Computed values

| Formula | Case | Functional | Remark | Energy of the final state with respect to the neutral passivated site alone and a free H₂S molecule [eV] |
|---|---|---|---|---|
| Si dangling bond with two N and one O back bonds near the Si(001)/Si₄O₅N₂ interface | 1.9 Å into the amorphous Si4O5N2 from interface 1, total charge 0, reaction: Si-H + H2S → Si-SH + H2 | r2SCAN+rVV10 | one path at one site in one model; an end point may not be fully relaxed; the products have a lower arrangement; not checked against measurements | -0.17 |